At the DFT-PBE level, ZrCrNi$_{2}$B$_{2}$ [P-62m] shows a net moment of 0.20 μB per atom.